With PET-OMat-S+D3(BJ) (machine-learned potential), we obtain for ordered In0.25Ga0.75S in Cm a GH of 20.73 GPa, an aggregate Young's modulus Y (VRH) of 51.45 GPa, a Γ-point frequency of the computational cell's topmost phonon branch of 346.9 cm^-1, an E_mix (ref. GaS and InS, both P63/mmc) of 18.57 meV/atom and a VRH Poisson's ratio of 0.241.
Calculations on ZrAg3KSe4 in P-43m with PBEsol yield a GH of 3.40 GPa, an aggregate Young's modulus Y (VRH) of 9.89 GPa, an elastic stiffness constant C11 of 54.10 GPa and an elastic stiffness constant C12 of 25.55 GPa.
Calculations on Ga2RuCa in R-3m with PET-MAD-S 1.6 (machine-learned potential) yield a GH of 32.01 GPa, an aggregate Young's modulus Y (VRH) of 83.78 GPa, an elastic stiffness constant C11 of 171.3 GPa, an elastic stiffness constant C12 of 80.12 GPa, an elastic stiffness constant C13 of 29.98 GPa and an elastic stiffness constant C33 of 89.44 GPa.
With SevenNet-l3i5 (machine-learned potential), we obtain for RuNb2Ta2 in I4/mmm a GH of 30.28 GPa, an aggregate Young's modulus Y (VRH) of 86.92 GPa, an elastic stiffness constant C11 of 272.9 GPa, an elastic stiffness constant C12 of 213.3 GPa, an elastic stiffness constant C13 of 197.3 GPa and an elastic stiffness constant C33 of 262.8 GPa.
With PET-OMat-S (machine-learned potential), we obtain for Al5InAs6 in P31m a GH of 36.64 GPa, an aggregate Young's modulus Y (VRH) of 92.49 GPa, an E_mix (ref. InAs and AlAs, both P63mc) of 3.968 meV/atom, a VRH Poisson's ratio of 0.262, a hardness (Vickers, empirical estimate) of 5.533 GPa and a longitudinal acoustic velocity (polycrystalline average) of 5.355 km/s.
With PBEsol, we obtain for Pb5GeSe6 in P-62m a GH of 19.10 GPa, an aggregate Young's modulus Y (VRH) of 50.97 GPa, a Γ-point frequency of the computational cell's topmost phonon branch of 155.9 cm^-1, a VRH Poisson's ratio of 0.334, a longitudinal acoustic velocity (polycrystalline average) of 3.094 km/s and an isotropic aggregate VS of 1.544 km/s.
Calculations on Ag6Cu2Pd in Immm with EAM (force field) yield a GH of 36.83 GPa, an aggregate Young's modulus Y (VRH) of 99.92 GPa, a Γ-point frequency of the computational cell's topmost phonon branch of 174.3 cm^-1, an E_mix (ref. PdCu8 and PdAg8, both I4/mmm) of 28.16 meV/atom, a VRH Poisson's ratio of 0.356 and a longitudinal acoustic velocity (polycrystalline average) of 4.009 km/s.
With PET-OMat-S (machine-learned potential), we obtain for Ag5Au6Ge in Immm a GH of 14.03 GPa, an aggregate Young's modulus Y (VRH) of 40.26 GPa, a VRH Poisson's ratio of 0.435, a longitudinal acoustic velocity (polycrystalline average) of 2.966 km/s, an isotropic aggregate VS of 1.006 km/s and a Debye temperature from elastic constants of 130.2 K.
Calculations on AgCu3V6 in Amm2 with PET-OMat-S (machine-learned potential) yield a GH of 50.25 GPa, an aggregate Young's modulus Y (VRH) of 136.3 GPa, a Γ-point frequency of the computational cell's topmost phonon branch of 298.1 cm^-1, an E_mix (ref. V3Cu2 and V3Ag2, both I4/mmm) of 26.77 meV/atom, a VRH Poisson's ratio of 0.356 and a longitudinal acoustic velocity (polycrystalline average) of 5.488 km/s.
With PET-MAD-S 1.6 (machine-learned potential), we obtain for ordered Cs0.5Rb0.5BrF6 in R-3m a GH of 5.39 GPa, an aggregate Young's modulus Y (VRH) of 14.58 GPa, an elastic stiffness constant C11 of 33.73 GPa, an elastic stiffness constant C12 of 12.95 GPa, an elastic stiffness constant C13 of 5.17 GPa and an elastic stiffness constant C33 of 35.01 GPa.
With EAM (force field), we obtain for Pt6Pd2W in Immm a GH of 50.61 GPa, an aggregate Young's modulus Y (VRH) of 142.3 GPa, a Γ-point frequency of the computational cell's topmost phonon branch of 182.6 cm^-1, an E_mix (ref. WPt8 and WPd8, both I4/mmm) of -10.55 meV/atom, a VRH Poisson's ratio of 0.406 and a longitudinal acoustic velocity (polycrystalline average) of 4.102 km/s.
With PET-OMat-S (machine-learned potential), we obtain for Mg2Ba3As4 in C2/m a GH of 25.84 GPa, an aggregate Young's modulus Y (VRH) of 62.88 GPa, a VRH Poisson's ratio of 0.217, a longitudinal acoustic velocity (polycrystalline average) of 3.933 km/s, an isotropic aggregate VS of 2.364 km/s and a Debye temperature from elastic constants of 249.6 K.
Calculations on Y2Sc4InGaC2 in I4/mmm with PET-OMAD-S (machine-learned potential) yield a GH of 76.04 GPa, an aggregate Young's modulus Y (VRH) of 178.3 GPa, a Γ-point frequency of the computational cell's topmost phonon branch of 533.2 cm^-1, an E_mix (ref. YSc2InC and YSc2GaC, both P4/mmm) of 2.508 meV/atom, a VRH Poisson's ratio of 0.172 and a longitudinal acoustic velocity (polycrystalline average) of 6.306 km/s.
Calculations on AlCuFeTi in F-43m with EAM (force field) yield a GH of 28.12 GPa, an aggregate Young's modulus Y (VRH) of 76.59 GPa, an elastic stiffness constant C11 of 101.5 GPa, an elastic stiffness constant C12 of 87.91 GPa, an elastic stiffness constant C44 of 64.72 GPa and a VRH Poisson's ratio of 0.362.
With MACE-MPA-0 (machine-learned potential), we obtain for TaLaN2O in P2_1/m a GH of 34.00 GPa, an aggregate Young's modulus Y (VRH) of 92.87 GPa, a VRH Poisson's ratio of 0.365, a longitudinal acoustic velocity (polycrystalline average) of 4.863 km/s, an isotropic aggregate VS of 2.239 km/s and a Debye temperature from elastic constants of 287.6 K.
With MACE-MPA-0 (machine-learned potential), we obtain for IrRuS4 in P2_1/c a GH of 129.9 GPa, an aggregate Young's modulus Y (VRH) of 322.9 GPa, a Γ-point frequency of the computational cell's topmost phonon branch of 375.4 cm^-1, an E_mix (ref. IrS2 and RuS2, both Pa-3) of -15.13 meV/atom, a VRH Poisson's ratio of 0.243 and a longitudinal acoustic velocity (polycrystalline average) of 7.092 km/s.
With PBEsol, we obtain for MnUBa2S6 in Fm-3m a GH of 29.58 GPa, an aggregate Young's modulus Y (VRH) of 77.23 GPa, an elastic stiffness constant C11 of 115.6 GPa, an elastic stiffness constant C12 of 41.38 GPa, an elastic stiffness constant C44 of 25.41 GPa and a Γ-point frequency of the computational cell's topmost phonon branch of 382.8 cm^-1.
With MACE-MPA-0 (machine-learned potential), we obtain for Ca2GeP2 in Cmc2_1 (remark: doubtful: the cell is unstable against strain in DFT) a GH of 24.97 GPa, an aggregate Young's modulus Y (VRH) of 64.55 GPa, a VRH Poisson's ratio of 0.292, a longitudinal acoustic velocity (polycrystalline average) of 5.213 km/s, an isotropic aggregate VS of 2.824 km/s and a Debye temperature from elastic constants of 331.0 K.
Calculations on Ba2Ge2As3P in C2 with PBEsol yield a GH of 19.13 GPa, an aggregate Young's modulus Y (VRH) of 50.26 GPa, a Γ-point frequency of the computational cell's topmost phonon branch of 357.2 cm^-1, an E_mix (ref. BaGeP2 and BaGeAs2, both I-42d) of 1.591 meV/atom, a VRH Poisson's ratio of 0.314 and a longitudinal acoustic velocity (polycrystalline average) of 3.689 km/s.
With MACE-MPA-0 (machine-learned potential), we obtain for MnZr4 in I4/m a GH of 23.57 GPa, an aggregate Young's modulus Y (VRH) of 65.24 GPa, an elastic stiffness constant C11 of 132.2 GPa, an elastic stiffness constant C12 of 66.20 GPa, an elastic stiffness constant C13 of 71.07 GPa and an elastic stiffness constant C33 of 167.3 GPa.
Calculations on Ru2VTi3Si4 in Amm2 with PET-OMat-S (machine-learned potential) yield a GH of 101.1 GPa, an aggregate Young's modulus Y (VRH) of 253.9 GPa, a Γ-point frequency of the computational cell's topmost phonon branch of 470.5 cm^-1, a VRH Poisson's ratio of 0.256, a longitudinal acoustic velocity (polycrystalline average) of 7.249 km/s and an isotropic aggregate VS of 4.152 km/s.
Calculations on Pd7Fe2 in Fmmm with EAM (force field) yield a GH of 55.71 GPa, an aggregate Young's modulus Y (VRH) of 152.6 GPa, a VRH Poisson's ratio of 0.369, a longitudinal acoustic velocity (polycrystalline average) of 4.892 km/s, an isotropic aggregate VS of 2.228 km/s and a Debye temperature from elastic constants of 309.6 K.
Calculations on VCr3Fe10 in Amm2 with MACE-MPA-0 (machine-learned potential) yield a GH of 88.71 GPa, an aggregate Young's modulus Y (VRH) of 226.0 GPa, a Γ-point frequency of the computational cell's topmost phonon branch of 248.6 cm^-1, an E_mix (ref. Cr2Fe5 and V2Fe5, both I4/mmm) of -2.223 meV/atom, a VRH Poisson's ratio of 0.274 and a longitudinal acoustic velocity (polycrystalline average) of 6.114 km/s.
With PET-OMat-S (machine-learned potential), we obtain for Ga2NiSc in Cmcm a GH of 55.69 GPa, an aggregate Young's modulus Y (VRH) of 141.7 GPa, a VRH Poisson's ratio of 0.272, a longitudinal acoustic velocity (polycrystalline average) of 5.266 km/s, an isotropic aggregate VS of 2.947 km/s and a Debye temperature from elastic constants of 389.7 K.